DFT results

Crystal & Space group & Method & Result \\
\hline
NiPt$_{3}$Ag$_{2}$ & P$\bar{3}$m1, No. 164 & DFT (r2SCAN) & Im ε$_{inter}$ at ħω = 3 eV 11; Im ε$_{inter}$ at ħω = 5 eV 5.0 \\
ScPd$_{5}$ & Cmmm, No. 65 & DFT (r2SCAN) & CIELAB lightness L* 78; a* coordinate in CIELAB color space -1; CIE 1976 b* coordinate -5; metric chroma C*$_{ab}$ 5 \\
CaPdZn$_{11}$ & C2/m, No. 12 & DFT (r2SCAN) & Drude plasma energy ħΩ_p 5.56 eV; root-mean-square Fermi velocity 7.38 ×10⁵ m/s; figure of merit ρ$_{0λ}$ 12.6 ×10⁻¹⁶ Ω m²; minimum plasma frequency 5.11 eV; highest plasma frequency ω$_{p}$ in any direction 6.17 eV; product of bulk resistivity and mean free path (ρ$_{0λ}$) along the optimal axis 10.8 ×10⁻¹⁶ Ω m² \\
Nb$_{3}$Co$_{8}$Al & P3m1, No. 156 & DFT (r2SCAN) & electronic DOS at the Fermi energy 1.09 per eV per atom \\